{"formula": "zirconium titanium tin sulfide (ZrTiSnS6)", "sg": "P3m1", "case": "+1% uniaxial strain parallel to [11-20]", "xc": "r²SCAN+D3(BJ)", "E_strained − E_unstrained [meV/atom]": 0.898, "uniaxial normal stress (compression negative) [GPa]": 1.311}
{"formula": "ordered Cs0.5Rb0.5VN2", "sg": "F-43m", "case": "-1% uniaxial strain parallel to [110]", "xc": "LDA", "E_strained − E_unstrained [meV/atom]": 0.616, "uniaxial normal stress (compression negative) [GPa]": -1.139}
{"formula": "BiSAt", "sg": "P21/m", "case": "+4.5% [100] uniaxial strain, lateral dimensions fixed", "xc": "BEEF-vdW", "E_strained − E_unstrained [meV/atom]": 2.206, "uniaxial normal stress (compression negative) [GPa]": 0.375}
{"formula": "CdAlGaSe3Te", "sg": "P1", "case": "-1.5% (100) biaxial strain", "xc": "r²SCAN+SOC", "E_strained − E_unstrained [meV/atom]": 2.851, "average of the two in-plane principal stresses (tension taken as positive) [GPa]": -1.106}
{"formula": "chalcopyrite CuBSe2", "case": "-1.5% (100) biaxial strain", "xc": "PET-OMat-S (machine-learned potential)", "E_strained − E_unstrained [meV/atom]": 3.400, "average of the two in-plane principal stresses (tension taken as positive) [GPa]": -2.110}
{"formula": "Sr2AlO3H", "sg": "I4mm", "case": "-3% (110) biaxial strain", "xc": "PBEsol", "remark": "doubtful: two programs disagree under PBEsol", "E_strained − E_unstrained [meV/atom]": 19.30}
{"formula": "hafnium tantalum tungsten silicide (Hf4TaW3Si4)", "sg": "I-42m", "case": "ε_biax = -2.25% in the (001) plane, all other strains zero", "xc": "r²SCAN", "E_strained − E_unstrained [meV/atom]": 26.64, "average of the two in-plane principal stresses (tension taken as positive) [GPa]": -11.88}
{"formula": "4H-carborundum", "case": "+1.5% (10-10) biaxial strain", "xc": "OFR2", "E_strained − E_unstrained [meV/atom]": 7.268, "average of the two in-plane principal stresses (tension taken as positive) [GPa]": 7.780}
{"formula": "In3AlP2As2", "sg": "P3m1", "case": "-4.5% uniaxial strain along [1-100]", "xc": "PBEsol", "E_strained − E_unstrained [meV/atom]": 13.62, "uniaxial normal stress (compression negative) [GPa]": -3.713}
{"formula": "Ge2SSe3", "sg": "Cm", "case": "-1.2% biaxial strain in the (001) plane", "xc": "rVV10", "E_strained − E_unstrained [meV/atom]": 1.578, "average of the two in-plane principal stresses (tension taken as positive) [GPa]": -0.754}
{"formula": "La2NbAsO8", "sg": "I-4m2", "case": "+1% (100) biaxial strain", "xc": "PBEsol", "E_strained − E_unstrained [meV/atom]": 2.546, "average of the two in-plane principal stresses (tension taken as positive) [GPa]": 2.566}
{"formula": "anatase titania", "case": "+1.5% uniaxial strain parallel to [100]", "xc": "PBEsol", "E_strained − E_unstrained [meV/atom]": 1.819, "uniaxial normal stress (compression negative) [GPa]": 3.500}
{"formula": "indium(II) oxide", "sg": "I4/mmm", "case": "-1% (001) biaxial strain", "xc": "LDA", "E_strained − E_unstrained [meV/atom]": 2.372, "average of the two in-plane principal stresses (tension taken as positive) [GPa]": -1.968}
{"formula": "Ba3P2O8", "sg": "R-3m", "case": "applied [1-100]–[11-20] shear of +6.75%", "xc": "r²SCAN", "E_strained − E_unstrained [meV/atom]": 7.151, "shear component of the stress tensor [GPa]": 2.322}
{"formula": "In2Al5As4Bi3", "sg": "R3m", "case": "-1.6% uniaxial strain parallel to [1-100]", "xc": "HSE06", "E_strained − E_unstrained [meV/atom]": 1.594, "uniaxial normal stress (compression negative) [GPa]": -1.266}
{"formula": "InAl2NAs2", "sg": "P3m1", "case": "+1.5% (0001) biaxial strain", "xc": "PBEsol+D3(BJ)", "E_strained − E_unstrained [meV/atom]": 4.725, "average of the two in-plane principal stresses (tension taken as positive) [GPa]": 2.541}